First-principles data

Formula  Symmetry  System  Theory  Result
BeZnSi2P4  Fmm2  -  DFT-r2SCAN  energy difference ΔE with respect to the I-4 ordered configuration 19.00 meV atom⁻¹
Cu7 Sn1  Fm-3m, no. 225  -  DFT-r2SCAN  cell volume per atom 12.8 Å3/atom
C26H12Br4GaS14  P21/m  +0.8% biaxial strain in the (001) plane  rVV10  density of states within about 0.4 eV of the Fermi energy 0.059 states/eV per atom; strain energy E_s 0.138 meV atom⁻¹; direction-averaged in-plane stress σ_ip (positive for tension) 0.125 GPa
As1 Cu1 Se4  C2/m, no. 12  -  r²SCAN+D4  density of states within about 0.2 eV of the Fermi energy 0.506 states/eV per atom
Cd1 Mg3 N2 O1  P4/mmm, no. 123  -  CHGNet 0.3.0 (machine-learned potential)  C44 18.70 GPa; VRH Poisson's ratio 0.350; longitudinal wave velocity of the polycrystalline aggregate 5.847 km s⁻¹; aggregate shear-wave velocity V_S 2.810 km s⁻¹; Debye temperature from elastic constants 411.0 K
C1 Hf1 Nb1 Si1  P-3m1, no. 164  -  PET-OMAD-S (machine-learned potential)  formation energy from the elements -0.75 eV/atom
Mg2PN3  Cmc21  +1.5% uniaxial strain along [001]  RS-DDH  absorption edge at α = 10 μm⁻¹ 7.007 eV; R at 589 nm 9.880 %; index of refraction at 589 nm 1.917; extinction coefficient at 589 nm 0.000; index of refraction at 193 nm 2.333; extinction coefficient at 193 nm 0.002
PtNi7  P-6m2  +2.4% biaxial strain in the (0001) plane  optB88-vdW  density of states within about 0.2 eV of the Fermi energy 2.008 states/eV per atom; degree of spin polarisation around E_F -80.87 %; maximum local spin moment 0.676 Bohr magnetons
Pb7S5Se2  C2/m  +1.5% biaxial strain in the (001) plane  DFT-HSE06  unit-cell parameter a 18.85 Å; unit-cell parameter b 4.326 Å; cell parameter along the c axis 10.32 Å; ρ 7.536 g/cm³; average distance from each atom to its closest neighbor 3.014 Å; minimum first-shell distance around S 2.998 Å
Cd1 Ni5 P1  P4/mmm, no. 123  at the lattice parameters of Ni5InP  DFT-PBEsol  calculated band gap 0.00 eV
Ba2 Ga3 Ge1  Imm2, no. 44  -  MS-B86bl  density of states within about 0.2 eV of the Fermi energy 0.541 states/eV per atom
ordered ReAl0.5Ga0.5Si  P4mm, no. 99  -  DFT-HSE06  cell volume per atom 13.4 Å3/atom